- Ba$_3$LaY$_3$O$_9$ (space group R3): HISS+SOC (remark: doubtful: it includes the strain energy of another functional's geometry) mixing enthalpy with respect to R3 Ba$_3$Y$_4$O$_9$ and R3 Ba$_3$La$_4$O$_9$ 4.020 meV per atom